rhombohedral MgZnPt2O6 (R3) by AM05 (remark: doubtful) => mean electronic relative permittivity 9.912, long-wavelength refractive index (mean over directions) 3.148
orthorhombic Y2AlN3 (Immm), +1.6% equibiaxial strain in (010) by GGA-PBEsol (remark: doubtful) => mean electronic relative permittivity 9.215, long-wavelength refractive index (mean over directions) 3.036
monoclinic YInSc2B2N6 (Cm) by r²SCAN (remark: doubtful) => mean electronic relative permittivity 7.143, long-wavelength refractive index (mean over directions) 2.673
Ba2SrCaBi2Br2 (R3m) by GGA-PBEsol => mean electronic relative permittivity 6.314, long-wavelength refractive index (mean over directions) 2.513, birefringence (extraordinary less ordinary index) -0.163
tetragonal ScAgCr2O8 (I-4m2) by GGA-PBEsol (remark: doubtful) => mean electronic relative permittivity 6.578, long-wavelength refractive index (mean over directions) 2.565
rhombohedral YMg2SbO6 (R3), at the lattice parameters of YCd2SbO6 by SG4 => mean electronic relative permittivity 3.952, long-wavelength refractive index (mean over directions) 1.988, birefringence (extraordinary less ordinary index) -0.039
orthorhombic GaAlAs2 (Pmm2) by GGA-PBEsol (remark: doubtful) => mean electronic relative permittivity 11.40, long-wavelength refractive index (mean over directions) 3.377
rhombohedral CdAlSbTe (R3m) by GGA-PBEsol (remark: doubtful) => mean electronic relative permittivity 10.57, mean lattice thermal conductivity at 300 K 7.363 W/(m K), lattice thermal conductivity across the c axis at 300 K 7.905 W/(m K), lattice thermal conductivity along the c axis at 300 K 6.278 W/(m K), mean lattice thermal conductivity at 300 K with a single isotope of each element 7.497 W/(m K), long-wavelength refractive index (mean over directions) 3.251
Zn2AlGaP2O2 (Pc) by GGA-PBEsol (remark: doubtful) => mean electronic relative permittivity 8.002, long-wavelength refractive index (mean over directions) 2.829
tetragonal KNaMg2As2 (P4mm) by LDA (remark: doubtful) => mean electronic relative permittivity 7.736, long-wavelength refractive index (mean over directions) 2.781
trigonal SrZn2F6 (P-31m), +2% [1-100] uniaxial strain by r2SCAN+D3(BJ)-ATM => mean electronic relative permittivity 2.183, long-wavelength refractive index (mean over directions) 1.478
tetragonal Ag2ZnSiSe4 (I-4) by r²SCAN => mean electronic relative permittivity 7.054, long-wavelength refractive index (mean over directions) 2.656